the reaction IrCp(CO)2* → Ir(CO)2* + (Cp)* on Ir(211) precovered with 7.7 O per nm², 1.82 nm² cell / r²SCAN+rVV10//rev-vdW-DF2 (remark: the same calculation in rev-vdW-DF2 missed its lab check on clean surfaces' barriers; an adsorbed state may be short-lived; the barrier may be too high, as the path starts above the reactants' lowest state; no saddle was found on the path) / energy of the highest point on the proposed path relative to the adsorbed reactant: 0.31 eV